DFT results

r²SCAN run on Mg₃NiGa₃ (C2/m, #12) finished: wavelength (dip in reflectance) = 540 nm, reflectance (dip in reflectance) = 52 %